Compound, Symmetry, Case, Functional, Lowest zone-center optical phonon frequency (negative if imaginary) [cm^-1]
SnPbSi14, P-42m, cell parameters taken from SnGeSi14, PBEsol, 55.60
AlCl3, -, "isolated sheet, strained -2% along both in-plane axes", r2SCAN, 122.5